Simulation summary

| Formula | Space group | Case | Method | Density of electronic states g(E) within roughly 0.4 eV on either side of the Fermi level [states/eV per atom] | DOS spin polarization near EF [%] | net μ_spin per cell [Bohr magnetons] | Maximum site-projected spin moment [Bohr magnetons] |
|---|---|---|---|---|---|---|---|
| Sc₂MnPd₉ | P4/mmm | lutetium-for-scandium substitution (Lu_Sc), 1 out of 4 | HSE06 | 0.501 | -10.38 | 9.441 | 4.523 |